Compound, Case, Method, Remark, Result
amorphous SiO2 with 4.1 OH/nm², "reaction O-H* + HfCp(NMe2)3 → O-Hf(C5H5)(NMe2)2* + HNMe2 (HfCp(NMe2)3 = (cyclopentadienyl)tris(dimethylamido)hafnium) at a full inhibitor layer of pivalic acid (bound by tBuCOOH + OH* → C5H9O2* + H2O; 2.8 per nm²), 1.45 nm² cell", ωB97M-V//r²SCAN+rVV10, not checked against measurements; a spectator ligand has slipped on or left its metal; one patch of a glass that a learned potential made; the slab has a lower form, "ETS − E(separated reactants) 0.24 eV; activation barrier relative to the adsorbed state 1.31 eV; transition-state energy difference between the inhibited and uninhibited surfaces (inhibited − uninhibited, each at its best site) 1.95 eV; ΔEr for forming the adsorbed products from the non-interacting reactants -0.14 eV; ΔE_rxn (separated reactants → separated products) -0.22 eV"
bare Ru(0001) surface, "reaction Ru(EtCp)2 → C14H17Ru* + H* (by C-H scission; Ru(EtCp)2 = bis(ethylcyclopentadienyl)ruthenium) at a full inhibitor layer of 1,3-dimethylimidazol-2-ylidene (bound by IMe → C5H7N2* + ½ H2; 3.8 per nm²), 1.57 nm² cell", r²SCAN+rVV10, not checked against measurements; a higher saddle may lie on the way, "ETS − E(separated reactants) 2.22 eV; activation barrier relative to the adsorbed state 2.96 eV; transition-state energy difference between the inhibited and uninhibited surfaces (inhibited − uninhibited, each at its best site) 4.51 eV"
bare W(110) surface, "reaction Hf(NMe2)4 → C8H23HfN4* + H* (by C-H scission; Hf(NMe2)4 = tetrakis(dimethylamido)hafnium) at a full inhibitor layer of diethyl sulfide (bound by Et2S → C2H5S* + C2H5*; 2.7 per nm²), less one molecule per cell,, 1.48 nm² cell", rev-vdW-DF2//r²SCAN+rVV10, "not checked against measurements; an unconfirmed saddle; the inhibitors move aside, over an unknown barrier", "ETS − E(separated reactants) -0.25 eV; activation barrier relative to the adsorbed state 0.56 eV; transition-state energy difference between the inhibited and uninhibited surfaces (inhibited − uninhibited, each at its best site) 2.79 eV"
non-crystalline Si3N4 with 4.3 surface NH2 and 4.3 surface NH per square nanometer, "reaction [C5H7O2]* + RuO4 → [C5H7O2]O2RuO2* at a full inhibitor layer of acetylacetone (enol) (bound by Hacac + NH2* → C5H7O2* + NH3; 3.4 per nm²), less one molecule per cell,, 1.16 nm² cell", rev-vdW-DF2//r²SCAN+rVV10, not checked against measurements; an unconfirmed saddle; its edge-sharing tetrahedra may be unusually reactive; one patch of a glass that a learned potential made; the slab has a lower form, ETS − E(separated reactants) -0.18 eV; activation barrier relative to the adsorbed state 0.30 eV
amorphous HfO2 with 6.7 OH/nm², "reaction [C3H7O]* + HfCp(NMe2)3 → NMe2* + [C3H7O]Hf(C5H5)(NMe2)2 (HfCp(NMe2)3 = (cyclopentadienyl)tris(dimethylamido)hafnium) at a full inhibitor layer of isopropanol (bound by iPrOH + OH* → C3H7O* + H2O; 5.0 per nm²), 1.19 nm² cell", optB88-vdW//r²SCAN+rVV10, "not checked against measurements; from a constrained structure, not a true saddle; one patch of a glass that a learned potential made", ETS − E(separated reactants) 3.93 eV; activation barrier relative to the adsorbed state 4.96 eV
amorphous Al2O3 with 7.2 OH per nm², "reaction O-H* + MoCl5 → O-MoCl4* + HCl at a full inhibitor layer of acetic acid (bound by AcOH + OH* → C2H3O2* + H2O; 5.4 per nm²), 1.11 nm² cell", r²SCAN+rVV10, "not checked against measurements; a higher saddle may lie on the way; a surface atom is drawn up, over an unknown barrier; an unconfirmed saddle; one patch of a glass that a learned potential made; other bonds change too; the reference layer relaxed to a lower form; the slab has a lower form", "ETS − E(separated reactants) 1.62 eV; activation barrier relative to the adsorbed state 2.90 eV; transition-state energy difference between the inhibited and uninhibited surfaces (inhibited − uninhibited, each at its best site) 2.93 eV"